Computed values

SnGaRh₆Ca₂Ge₂ in P6̄m2 was studied in SevenNet-0 (machine-learned potential) (remark: doubtful: the cell and its end members may not have kept one structure), where its ΔH_mix relative to CaRh₃GaGe (P6̄m2) and CaRh₃SnGe (P6̄m2) equals -3.549 meV/atom.